{"formula": "Sc₅RhAu₄", "sg": "P4/mmm", "case": "(110) facet, 7.0 Å slab", "xc": "PBEsol", "surface energy [J/m²]": 1.30}
{"formula": "Sr₂CaO₃", "sg": "P3̄m1", "case": "(101̄0) facet, 6.1 Å slab", "xc": "HSE06", "surface energy [J/m²]": 1.53}
{"formula": "HfPdCu", "sg": "I4mm", "case": "(110) facet, 14.3 Å slab", "xc": "PET-MAD-S 1.6 (machine-learned potential)", "surface energy [J/m²]": 1.68}
{"formula": "Mg₃La₄Co₂", "sg": "P2/m", "case": "(110) facet, 6.6 Å slab", "xc": "r²SCAN", "surface energy [J/m²]": 0.94}
{"formula": "TiNb₂As", "sg": "I4̄", "case": "(110) facet, 14.4 Å slab", "xc": "optB88-vdW", "remark": "doubtful: it includes the strain energy of another functional's geometry", "surface energy [J/m²]": 1.71}
{"formula": "SrAc₂S₂H₄", "sg": "I4/mmm", "case": "(100) facet, 6.2 Å slab", "xc": "PBEsol", "surface energy [J/m²]": 1.02}
{"formula": "Mo₂CrRuN₄", "sg": "P3̄m1", "case": "(101̄0) facet, 12.2 Å slab", "xc": "PBEsol", "remark": "doubtful: the reference from which the result counts may be unsound", "surface energy [J/m²]": 1.84}
{"formula": "inverse trirutile WV₂O₆", "case": "(100) facet, 9.3 Å slab", "xc": "MACE-MPA-0 (machine-learned potential)", "surface energy [J/m²]": 1.08}
{"formula": "vacancy-ordered double perovskite Rb₂PdBr₆", "case": "(110) facet, 7.3 Å slab", "xc": "r2SCAN+D3(BJ)-ATM", "surface energy [J/m²]": 0.20}
{"formula": "orthorhombic AgInS₂", "case": "(100) facet, 14.0 Å slab", "xc": "r²SCAN", "surface energy [J/m²]": 0.44}
{"formula": "MgGaNO", "sg": "Pca2₁", "case": "(100) facet, 5.6 Å slab", "xc": "LDA", "remark": "doubtful: it includes the strain energy of another functional's geometry", "surface energy [J/m²]": 1.63}
{"formula": "Fe₂Pt₂Ni₃", "sg": "I4/mmm", "case": "(101) facet, 7.8 Å slab", "xc": "r²SCAN", "remark": "doubtful: it includes the strain energy of another functional's geometry", "surface energy [J/m²]": 2.22}
{"formula": "Ti₅Ge", "sg": "Cmmm", "case": "(100) facet, 5.8 Å slab", "xc": "PET-MAD-S 1.6 (machine-learned potential)", "surface energy [J/m²]": 1.98}
{"formula": "NaCdAs", "sg": "Pnma", "case": "(001) facet, 12.0 Å slab", "xc": "PET-MAD-S 1.6 (machine-learned potential)", "surface energy [J/m²]": 0.53}
{"formula": "V₂TiMoO₈", "sg": "Immm", "case": "(010) facet, 9.8 Å slab", "xc": "PBEsol", "surface energy [J/m²]": 0.78}
{"formula": "ordered Zr₀.₅Ti₁.₅N", "sg": "Amm2", "case": "(010) facet, 13.9 Å slab", "xc": "PBEsol", "surface energy [J/m²]": 2.34}
{"formula": "MnPdS₂", "sg": "R3̄m", "case": "(101̄0) facet, 5.4 Å slab", "xc": "vdW-DF-C09", "remark": "doubtful: it includes the strain energy of another functional's geometry", "surface energy [J/m²]": 0.83}
{"formula": "ordered MgSe₀.₅Te₀.₅", "sg": "R3̄m", "case": "(112̄0) facet, 10.0 Å slab", "xc": "MS0", "remark": "doubtful: it includes the strain energy of another functional's geometry", "surface energy [J/m²]": 0.61}
{"formula": "Hf₄Se", "sg": "I4̄2d", "case": "(100) facet, 12.4 Å slab", "xc": "MACE-MPA-0 (machine-learned potential)", "surface energy [J/m²]": 1.24}
{"formula": "YZnSbO", "sg": "P4/nmm", "case": "(100) facet, 4.0 Å slab", "xc": "BEEF-vdW", "remark": "doubtful: it includes the strain energy of another functional's geometry", "surface energy [J/m²]": 0.61}
{"formula": "V₃Mo", "sg": "Cmcm", "case": "(001) facet, 8.6 Å slab", "xc": "PET-OMat-S (machine-learned potential)", "surface energy [J/m²]": 2.45}
{"formula": "AlB2-type ScB₂", "case": "(101̄1) facet, 4.3 Å slab", "xc": "SevenNet-0 (machine-learned potential)", "surface energy [J/m²]": 1.92}
{"formula": "Ca₂AgIn", "sg": "Pmma", "case": "(100) facet, 10.5 Å slab", "xc": "r²SCAN", "remark": "doubtful: it includes the strain energy of another functional's geometry", "surface energy [J/m²]": 0.64}
{"formula": "BiGaSe3", "sg": "P21/m", "case": "(010) surface, 11.7 Å film", "xc": "SOGGA", "remark": "doubtful: it includes the strain energy of another functional's geometry", "surface energy [J/m²]": 0.28}